First-principles data

formula  space group  method  remark  result
CuAlP2Se6  R3  r2SCAN+rVV10  -  elastic stiffness C11 116 GPa; elastic stiffness C12 32.7 GPa; elastic stiffness C13 4.0 GPa; elastic stiffness C33 32.1 GPa; elastic stiffness C44 7.9 GPa; elastic stiffness C14 -0.8 GPa
RuAs3O9  P-1  r²SCAN  -  Weiss temperature θ_W -12 K
ZrTe2S  P21/m  HSE  -  theoretical E_g^SOC 0.00 eV
potassium niobium vanadium oxide KNbV2O8  Pnma  HSE  -  theoretical E_g (direct) 4.00 eV; theoretical E_g^SOC 3.95 eV
Rb2BiNpS4  P2/m  r2SCAN+rVV10  -  maximum spin moment within an atomic sphere 3.67 μB
CsNi(SCN)3  P21/c  r2SCAN shifted to the HSE06 gap  -  photon energy hν at the 1 per micron onset of direct absorption 3.62 eV; theoretical absorption onset relative to the band gap 0.22 eV; photon energy hν at the 10 per micron onset of direct absorption 3.89 eV; optical absorption coefficient for vertical transitions at a wavelength of 589 nm 0.00 per μm; ideal solar conversion efficiency of a 0.5 micron thick PV cell without phonon-assisted absorption 1.0 %
Na2TiOS2  P21/c  HSE  -  theoretical band gap 3.65 eV
intermetallic Mg2Pt3Au3  Pmmm  r²SCAN  metallic, and in good metals electrons carry most of the heat  B/G ratio 2.62; longitudinal sound velocity 3.98 km s⁻¹; transverse elastic wave velocity v_t 2.00 km s⁻¹; average elastic wave velocity v_m 2.25 km s⁻¹; Debye temperature 265 K; minimal lattice thermal conductivity (k_min) 0.70 W/m·K